Formula; System; Functional; Remark; Edge a of its 4-atom cell [Å]; Edge b of its 4-atom cell [Å]; Edge c of its 4-atom cell [Å]
bulk wurtzite AlN; stress-free; r²SCAN+rVV10; not checked against measurements; 3.101; 3.101; 4.968